At the HSE06 level, bismuth substituting for titanium (Bi_Ti) in anatase TiO2 [I41/amd] (charge 0, spin 1/2, about D2d symmetry, nucleus: Ti with 6 O at 1.88 to 1.99 Å, 6.19 Å from the atom with the most spin, mean of 4 alike) (remark: this charge is never the stable one) shows a net d spin on the atom (in its PAW sphere) of 0.001 electrons.